| Crystal | Symmetry | Case | Method | Remark | Result | measured |
|---|---|---|---|---|---|---|
| KAg2BiCl6 | R-3 | - | r2SCAN | - | calculated bandgap energy 3.58 eV | - |
| La4P3Se | I4/mmm | on the lattice of Y4P3Se | HSE12s | - | calculated bandgap energy 0.00 eV | - |
| Ag2CuSn | Amm2 | - | SevenNet-l3i5 (machine-learned potential) | - | formation enthalpy 0.16 eV per atom | - |
| ZnY2ScN | P4/mmm | - | PBEsol | - | lowest zone-center optical phonon frequency (negative if imaginary) 98.45 cm^-1 | - |
| PdSe (palladium(II) selenide) | P42/mmc | at 1.5 gigapascals | vdW-DF2 | - | calculated bandgap energy 0.00 eV | PdSe (B34, P42/m): band gap 0.2 eV (polycrystal, thermal gap, n-type) |
| SnSiSe3 | R-3 | - | r2SCAN | doubtful: it relaxed to a cell whose proportions differ from the given one's by over 8% | electron effective mass 0.71 m0 | - |
| Ba3SrMg4 | Im-3m | - | PET-OMAD-S (machine-learned potential) | - | formation enthalpy -0.04 eV per atom | - |
| Ta5MoPt2 | P-4m2 | - | PET-MAD-S 1.6 (machine-learned potential) | - | bulk modulus B 195 GPa | - |
| La4Ga2Pb3Ge3 | C2 | - | PET-OMAD-S (machine-learned potential) | without LO-TO splitting | highest optical phonon frequency at Γ 224 cm^-1 | - |
| Pt5Al3 | Cmmm | - | EAM (force field) | doubtful: it relaxed to a cell whose proportions differ from the given one's by over 8% | bulk modulus B 216 GPa | - |
| Mo2TiSi3 | Amm2 | +0.75% uniaxial strain along [010] | rev-vdW-DF2 | - | volume 14.3 A^3/atom | - |
| TiPdGe | F-43m | +1.5% (110) biaxial strain | PET-OMat-S (machine-learned potential) | - | lowest zone-center optical phonon frequency (negative if imaginary) 192.5 cm^-1 | - |
| Ba4AuZn | P4/mmm | - | PBEsol | - | lowest zone-center optical phonon frequency (negative if imaginary) 21.49 cm^-1 | - |
| Nb2CdCl6 | C2/m | - | rVV10 | - | D_calc 4.171 g cm⁻³; avg. NN distance rNN 2.573 Å; a-axis length 14.31 Å; b 3.390 Å; lattice constant c 8.597 Å; cell angle beta (conventional cell) 102.7 deg | - |
| CuHg2AlTe4 | I-42m | - | PBEsol | without LO-TO splitting | highest optical phonon frequency at Γ 290 cm^-1 | - |
| Li4TiS4 | I-42m | - | PBEsol+SOC | without LO-TO splitting | highest optical phonon frequency at Γ 497 cm^-1 | - |
| MgHfO3 (magnesium hafnate) | R3c | - | WC | - | formation enthalpy -3.43 eV per atom | - |
| HfZn3 | P63/mmc | - | BLYP | - | electronic density of states near the Fermi level (within about 0.2 eV) 0.407 states/eV per atom | - |
| Al2TeSeAt2 | P-1 | - | LDA | doubtful | hole effective mass (harmonic mean over directions) 0.463 m0 | - |
| Sn5Si3 | Cm | - | WC | - | formation enthalpy 0.12 eV per atom | - |
| Y3Cu2 | Cmmm | - | HSE06 | - | formation enthalpy -0.18 eV per atom | - |
| CaAlF6 | Fm-3m | +1.5% uniaxial deformation along [111] | HSE06 | - | volume 16.6 A^3/atom | - |
| CuSnAsSb | R3m | - | TM | - | calculated bandgap energy 0.00 eV | - |
| Hf2TiC3 | I4/mmm | - | PET-OMAD-S (machine-learned potential) | - | bulk modulus B 231 GPa | - |
| CdIn4Sb4Se | R3m | - | HSE06 | - | calculated smallest direct gap 0.268 eV | - |
| CoPb2I6 | C2/m | - | PBEsol | doubtful: it includes the strain energy of another functional's geometry | formation enthalpy -0.57 eV per atom | - |
| Sr2AgAs | R-3m | - | TPSSh | - | calculated bandgap energy 0.87 eV | - |
| Ga2Se2Te | R-3m | +1% biaxial strain in the (0001) plane | LDA | - | electronic density of states near the Fermi level (within about 0.2 eV) 0.320 states/eV per atom; energy difference ΔE with respect to the unstrained lattice 1.707 meV per atom; mean biaxial stress (tension positive) 1.228 GPa | - |
| Ca2EuZn2Ga | I4/mmm | - | PET-OMat-S (machine-learned potential) | - | transverse sound velocity vt of the polycrystalline aggregate 2.208 km s⁻¹; θD^el 247.2 K | - |
| SrMgRh2N2 | P4/mmm | - | r2SCAN | - | electronic density of states near the Fermi level (within about 0.2 eV) 0.427 states/eV per atom | - |
| Sr2ZnO2Br2 | C2/m | - | r2SCAN+D3(BJ)-ATM | - | volume 21.6 A^3/atom | - |
| IrPTe | P213 | - | PET-OMAD-S (machine-learned potential) | - | shear modulus (VRH average) 97.19 GPa; E_Hill 242.5 GPa; single-crystal elastic constant C11 321.0 GPa; single-crystal elastic constant C12 79.72 GPa; single-crystal elastic constant C44 84.08 GPa; Poisson's ratio from the Hill-averaged bulk and shear moduli 0.248 | - |